First-principles data

compound, system, method, remark, result
pristine Ru(0001), "reaction Ru(tmm)(CO)3 → Ru(tmm)(CO)2* + CO* (Ru(tmm)(CO)3 = tricarbonyl(trimethylenemethane)ruthenium) at a full inhibitor layer of trichloro(propyl)silane (bound by Si(nPr)Cl3 → SiC3H7Cl* + 2 Cl*; 1.3 per nm²), A = 1.57 nm² per cell", rev-vdW-DF2//r2SCAN+rVV10, "not checked against measurements; a higher saddle may lie on the way; the inhibitors move aside, over an unknown barrier", "transition-state energy (relative to the separated reactants) -2.75 eV; shift of the transition-state energy by the inhibitor (inhibited less uninhibited surface, each at its best site) 0.59 eV"
amorphous Si3N4 with surface densities of 4.3 NH2 and 4.3 NH per nm², "reaction Ru(chd)(CO)3 → RuC9H8O3(NH2)* (in which the surface's Si-N bond parts, with what it took from the surface in brackets; Ru(chd)(CO)3 = tricarbonyl(1,3-cyclohexadiene)ruthenium) at a full inhibitor layer of acetylacetone (enol) (bound by Hacac + NH2* → C5H7O2* + NH3; 3.4 per nm²), less one molecule per cell,, A = 1.16 nm² per cell", ωB97M-V//r2SCAN+rVV10, not checked against measurements; a lower path may exist; its edge-sharing tetrahedra may be unusually reactive; one patch of a glass that a learned potential made; the slab has a lower form, "transition-state energy (relative to the separated reactants) 1.02 eV; activation barrier (from the adsorbed state) 1.88 eV; shift of the transition-state energy by the inhibitor (inhibited less uninhibited surface, each at its best site) 0.05 eV"
amorphous Al2O3 film surface with an areal OH density of 7.2/nm², "reaction O-H* + MoCl5 → O-MoCl4* + HCl at a full inhibitor layer of (dimethylamino)dimethyl(octyl)silane (bound by SiMe2(nOct)(NMe2) + H* → SiC10H23* + C2H7N; 2.7 per nm²), less one molecule per cell,, A = 1.11 nm² per cell", rev-vdW-DF2//r2SCAN+rVV10, "not checked against measurements; energies may be too low, as the slab itself rearranged; one patch of a glass that a learned potential made; the slab has a lower form", "transition-state energy (relative to the separated reactants) 0.17 eV; activation barrier (from the adsorbed state) 0.92 eV; shift of the transition-state energy by the inhibitor (inhibited less uninhibited surface, each at its best site) 1.18 eV; reaction energy (from the separated reactants to the adsorbed products) -0.48 eV; reaction energy (from the separated reactants to the separated products) -0.67 eV"
bare W(110), "reaction MoO2(acac)2 → MoO(acac)2* + O* (MoO2(acac)2 = bis(acetylacetonato)dioxomolybdenum), 1.48 nm² cell", RPBE//r2SCAN+rVV10, r2SCAN+rVV10 missed its lab check on barriers; a higher saddle may lie on the way; other bonds change too; the saddle may be that of another motion, transition-state energy (relative to the separated reactants) -2.16 eV; largest barrier from a minimum on the path itself 0.10 eV
"methylated a-SiO2 representing SiOCH, with surface densities of 2.8 nm⁻² for Si-CH3 and 1.4 nm⁻² for OH", "reaction [C4H12NSi]* + Ru(C6H6)(chd) → [C4H12NSi]Ru(C6H6)* + chd (Ru(C6H6)(chd) = (benzene)(1,3-cyclohexadiene)ruthenium) at a full inhibitor layer of bis(dimethylamino)dimethylsilane (bound by SiMe2(NMe2)2 + H* → SiC4H12N* + C2H7N; 0.7 per nm²), A = 1.45 nm² per cell", rev-vdW-DF2//r2SCAN+rVV10, "not checked against measurements; from a constrained structure, not a true saddle; one patch of a glass that a learned potential made; the products lie above the transition state; the slab may have a lower form", transition-state energy (relative to the separated reactants) 1.74 eV
amorphous HfO2 film surface with an areal OH density of 6.7/nm², "reaction [C4H9S]* + MoCl5 → Cl* + [C4H9S]MoCl4 at a full inhibitor layer of butanethiol (bound by BuSH + OH* → C4H9S* + H2O; 3.3 per nm²), A = 1.19 nm² per cell", rev-vdW-DF2//r2SCAN+rVV10, not checked against measurements; an unconfirmed saddle; one patch of a glass that a learned potential made, transition-state energy (relative to the separated reactants) -1.00 eV; activation barrier (from the adsorbed state) 0.40 eV
hydrogenated amorphous silicon carbonitride (SiCN:H) with 39% H (modelled as Si36N22C28H54), "reaction Si-C + H2O → Si-OH + H-C of one molecule with one Si-C bond, at one 1.91 Å bond picked for a low transition state, with the attacked Si bonded to 1 N and 3 C, and the leaving C to 4 Si at angles of 99°, 102° and 108° to the bond", r2SCAN+rVV10, "barely checked against measurements; the glass is a bond-switching model; other bonds change too; probably about 0.2 eV too low, to judge by coupled cluster on molecules; the highest of 3 saddles", transition-state energy (relative to the free gas and the empty glass) 0.83 eV; activation barrier (from the molecule's lowest state beside the bond) 1.07 eV
clean (100)-oriented TiN surface, "reaction Ru(chd)(CO)3 → C9H7O3Ru* + H* (by C-H scission, on the surface's metal atoms; Ru(chd)(CO)3 = tricarbonyl(1,3-cyclohexadiene)ruthenium) at a full inhibitor layer of acetic acid (bound by AcOH → C2H3O2* + ½ H2; 5.6 per nm²), A = 1.78 nm² per cell", r2SCAN+rVV10, "not checked against measurements; from a constrained structure, not a true saddle", "transition-state energy (relative to the separated reactants) 3.49 eV; shift of the transition-state energy by the inhibitor (inhibited less uninhibited surface, each at its best site) 3.84 eV"